{"formula": "rhombohedral Se2 V1", "sg": "R3m, no. 160", "xc": "r²SCAN+rVV10", "V-site Vzz [×10²¹ V/m²]": -5.51, "ηQ(V)": 0.00, "V quadrupolar coupling magnitude [MHz]": 6.93, "highest-frequency V NQR line [MHz]": 1.49}